We ran HISS on the Co3PdNi6(0 1 0) surface (space group #11) (film 5.2 angstroms in thickness) (remark: doubtful: it includes the strain energy of another functional's geometry) and found that its E_surf is 1.10 J/m2.
When the Hf2Ta2C3(0 0 1) surface (space group #12) (film 5.3 angstroms in thickness) is calculated with SCAN+rVV10 (remark: doubtful: it includes the strain energy of another functional's geometry), the E_surf is 2.80 J/m2.
When the (001) surface of TaPt (space group Pmma) (10.0 Å film) is calculated with DFT (PBEsol), the E_surf is 2.63 J/m2.
When the Sc6Cu5Zn(0 1 0) surface (space group #65) (film 13.7 angstroms in thickness) is calculated with SG4 (remark: doubtful: it includes the strain energy of another functional's geometry), the E_surf is 1.46 J/m2.
When the (100) surface of ScGeTe (space group P4/nmm) (5.7 Å film) is calculated with PET-OMat-S (machine-learned potential), the E_surf is 0.93 J/m2.
When the Co3Ag(11-20) surface (space group #187) (film 3.9 angstroms in thickness) is calculated with DFT (r2SCAN), the E_surf is 1.76 J/m2.
We ran hybrid DFT (HSE06) on the Sc5Ru4In(1 0 1) surface (space group #123) (film 9.4 angstroms in thickness) (remark: doubtful: it includes the strain energy of another functional's geometry) and found that its E_surf is 2.07 J/m2.
We ran DFT (PBEsol) on the MgHf2Ir3(1 1 0) surface (space group #123) (film 8.9 angstroms in thickness) and found that its E_surf is 1.97 J/m2.